Formula, Space group, System, Method, Remark, Result
InAl3As4, P-43m, "Bi on Al's site, an ordered alloy, with the pure elements as reservoirs", hybrid DFT (HSE06), not checked against measurements, formation energy with Fermi level in mid gap 2.66 eV; most stable charge with Fermi level in mid gap 0.00 e; formation energy with Fermi level at valence band top (charge +2) 1.29 eV; formation energy with Fermi level at valence band top (charge +1) 1.73 eV; formation energy with Fermi level at valence band top (charge 0) 2.66 eV
silicon carbodiimide nitride (Si2CN4), "Aea2, orthorhombic", "Cu in an interstitial position (Cu_i), with the pure elements as reservoirs", r²SCAN with HSE06 band edges, a lower state may be missing; not checked against measurements, formation energy with Fermi level in mid gap 2.23 eV; most stable charge with Fermi level in mid gap 1 e
ordered Mg0.5Zn0.5O, "Pmc21, orthorhombic", "H dopant on an O site (H_O), an ordered alloy, on the 2a site with 2 Mg + 2 Zn neighbours at a mean 1.98 Å, with the pure elements as reservoirs", rev-vdW-DF2 with HSE06 band edges, not checked against measurements, formation energy with Fermi level in mid gap 3.43 eV; most stable charge with Fermi level in mid gap 1 e
ordered Mg0.125Zn0.875Se, "F-43m, cubic", "Sn dopant on a Zn site (Sn_Zn), an ordered alloy, on the 4b site with 4 Se neighbours at a mean 2.47 Å, with the pure elements as reservoirs", r²SCAN with HSE06 band edges, not checked against measurements, formation energy with Fermi level in mid gap 1.95 eV; most stable charge with Fermi level in mid gap 1 e